First-principles data

When gaseous Ru(PF3)5 (name: pentakis(trifluorophosphine)ruthenium) is calculated with ωB97X-D3(BJ), the Hirshfeld charge on the Ru atom is -0.09 e, the least positive Hirshfeld charge on one trifluorophosphine ligand is -0.02 e and the most positive Hirshfeld charge on one trifluorophosphine ligand is 0.08 e.